Relaxed structures from a DFT study of these cases:
- interstitial C in ZrB2 (P6/mmm)
- a neutral B vacancy in ZrB2 (P6/mmm)
- C trapped at a vacancy of B in ZrB2 (P6/mmm)
- a neutral Zr vacancy in ZrB2 (P6/mmm)
- C trapped at a vacancy of Zr in ZrB2 (P6/mmm)
- C migration by the interstitial mechanism in ZrB2 (P6/mmm); on the way C takes a site of B and pushes that atom out

They can include metastable forms, forms that only their symmetry keeps from distorting, and reference structures, such as a clean host or a free molecule. Many lattices were held, and may come from another functional. Learned potentials proposed many of the starting structures, and made any amorphous part.

A supercell (128 B, 1 C and 63 Zr atoms), relaxed in r2SCAN:
192
Lattice="6.3352 -10.9729 0 -12.6704 0 0 0 0 -14.2039" pbc="T T T"
Zr -1.553 -2.726 -14.195
Zr 1.556 -2.71 -14.197
Zr -9.538 -0.015 -14.202
B 4.8 -10.083 -12.53
B -6.335 -9.197 -12.533
B -4.756 -10.096 -12.434
B -1.592 -10.063 -12.434
B 1.592 -10.057 -12.441
B -3.18 -9.156 -12.435
B -0.002 -9.144 -12.434
B 3.17 -9.129 -12.44
B -6.349 -7.305 -12.44
B -3.178 -7.322 -12.438
B -0.007 -7.312 -12.43
B 3.149 -7.292 -12.413
B -7.929 -6.373 -12.413
B -4.756 -6.405 -12.439
B -1.587 -6.402 -12.432
B 1.574 -6.389 -12.427
B -7.925 -4.557 -12.426
B -4.751 -4.569 -12.431
B -1.584 -4.566 -12.426
B 1.576 -4.558 -12.423
B -6.334 -3.651 -12.429
B -3.16 -3.654 -12.43
B -9.51 -3.645 -12.425
B 0.001 -3.647 -12.414
B -9.515 -1.825 -12.421
B -6.333 -1.825 -12.432
B -3.15 -1.826 -12.432
B 0.005 -1.815 -12.425
B -11.106 -0.912 -12.434
B -7.924 -0.913 -12.431
B -4.737 -0.91 -12.441
B -1.545 -0.932 -12.435
Zr -4.756 -8.24 -10.674
Zr -1.586 -8.233 -10.656
Zr 1.588 -8.232 -10.66
Zr 4.753 -8.233 -10.677
Zr -6.335 -5.491 -10.659
Zr -3.17 -5.49 -10.658
Zr -0.001 -5.489 -10.65
Zr -7.916 -2.742 -10.651
Zr -4.748 -2.741 -10.655
Zr -6.331 0.001 -10.66
Zr -3.156 -0.001 -10.674
Zr 3.163 -5.48 -10.649
Zr -1.581 -2.746 -10.647
Zr 1.58 -2.736 -10.647
Zr -12.665 -0.007 -10.643
Zr -9.504 -0.004 -10.65
B -4.752 -10.058 -8.878
B -1.583 -10.059 -8.879
B 1.588 -10.059 -8.883
B 4.751 -10.057 -8.887
B -6.335 -9.144 -8.887
B -3.169 -9.145 -8.88
B 0.002 -9.145 -8.88
B 3.171 -9.145 -8.879
B -6.337 -7.318 -8.879
B -3.172 -7.319 -8.882
B -0.001 -7.318 -8.879
B 3.17 -7.318 -8.882
B -7.918 -6.405 -8.882
B -4.753 -6.406 -8.882
B -1.587 -6.405 -8.879
B 1.585 -6.404 -8.878
B -7.918 -4.574 -8.877
B -4.752 -4.573 -8.879
B -1.587 -4.574 -8.876
B 1.583 -4.574 -8.875
B -9.501 -3.659 -8.876
B -6.333 -3.658 -8.879
B -3.168 -3.66 -8.879
B 0 -3.66 -8.876
B -9.501 -1.829 -8.875
B -6.332 -1.827 -8.879
B -3.167 -1.827 -8.88
B -0.001 -1.828 -8.875
B -11.085 -0.914 -8.875
B -7.916 -0.914 -8.878
B -4.747 -0.913 -8.883
B -1.583 -0.915 -8.878
Zr -6.335 -10.971 -7.103
Zr -4.752 -8.232 -7.102
Zr -1.584 -8.232 -7.101
Zr 1.587 -8.232 -7.101
Zr 4.753 -8.232 -7.102
Zr -6.335 -5.489 -7.101
Zr -3.17 -5.49 -7.102
Zr -0.002 -5.49 -7.102
Zr 3.168 -5.488 -7.101
Zr -7.916 -2.743 -7.101
Zr -4.751 -2.743 -7.101
Zr -1.586 -2.745 -7.103
Zr 1.585 -2.745 -7.103
Zr -9.501 0 -7.102
Zr -6.332 0.001 -7.101
Zr -3.166 -0.001 -7.102
B -4.754 -10.059 -5.327
B -1.584 -10.06 -5.322
B 1.59 -10.06 -5.317
B 4.752 -10.058 -5.318
B -6.335 -9.143 -5.318
B -3.17 -9.146 -5.321
B 0.002 -9.146 -5.32
B 3.172 -9.146 -5.322
B -6.337 -7.318 -5.323
B -3.172 -7.319 -5.32
B -0.001 -7.317 -5.323
B 3.17 -7.318 -5.321
B -7.918 -6.405 -5.321
B -4.753 -6.406 -5.321
B -1.587 -6.404 -5.323
B 1.585 -6.404 -5.324
B -7.918 -4.573 -5.325
B -4.752 -4.573 -5.324
B -1.587 -4.573 -5.329
B 1.583 -4.572 -5.329
B -9.501 -3.659 -5.329
B -6.333 -3.658 -5.323
B -3.169 -3.661 -5.327
B 0 -3.659 -5.335
B -9.503 -1.83 -5.328
B -6.332 -1.827 -5.322
B -3.166 -1.828 -5.324
B -0.001 -1.829 -5.338
B -11.087 -0.915 -5.335
B -7.917 -0.914 -5.324
B -4.745 -0.914 -5.319
B -1.582 -0.916 -5.332
Zr -0.002 -5.481 -3.554
Zr 3.161 -5.476 -3.556
Zr -7.921 -2.741 -3.553
Zr -1.578 -2.746 -3.564
Zr 1.575 -2.734 -3.564
Zr -9.513 -0.008 -3.553
Zr 0.005 -0.012 -3.565
Zr -7.915 -8.234 -3.527
Zr -4.758 -8.242 -3.53
Zr -1.588 -8.233 -3.546
Zr 1.589 -8.232 -3.542
Zr -6.336 -5.49 -3.545
Zr -3.169 -5.487 -3.546
Zr -4.744 -2.741 -3.549
Zr -6.331 -0.001 -3.542
Zr -3.147 -0.006 -3.528
B -4.778 -10.108 -1.759
B -1.596 -10.065 -1.77
B 1.595 -10.058 -1.764
B -3.186 -9.165 -1.768
B -0.002 -9.144 -1.773
B 3.173 -9.137 -1.764
B -6.349 -7.304 -1.766
B -3.181 -7.322 -1.766
B -0.007 -7.309 -1.775
B 3.15 -7.29 -1.792
B -7.929 -6.372 -1.792
B -4.756 -6.404 -1.766
B -1.583 -6.396 -1.773
B 1.569 -6.382 -1.778
B -7.926 -4.556 -1.779
B -4.75 -4.568 -1.773
B -1.583 -4.55 -1.776
B 1.574 -4.541 -1.78
B -3.157 -3.653 -1.771
B -9.514 -3.643 -1.776
B -6.334 -3.65 -1.775
B 0 -3.606 -1.786
B -9.537 -1.832 -1.78
B -6.333 -1.827 -1.772
B -3.128 -1.835 -1.768
C 0.002 -1.823 -1.766
B -1.482 -0.956 -1.755
B -11.164 -0.932 -1.753
B -7.935 -0.912 -1.773
B -4.726 -0.909 -1.763
B 4.822 -10.098 -1.662
B -6.335 -9.191 -1.673
Zr 3.234 -10.969 0
B -6.89 -9.986 -0.001
Zr -4.786 -8.27 0.001
Zr -1.591 -8.234 -0.001
Zr 1.573 -8.222 -0.002
Zr -7.995 -8.095 -0.002
Zr -6.336 -5.47 -0.001
Zr -3.169 -5.484 0
Zr -0.004 -5.468 0.001
Zr 3.159 -5.472 0
Zr -7.931 -2.733 0
Zr -4.74 -2.74 0.001
Zr -6.332 0 -0.002
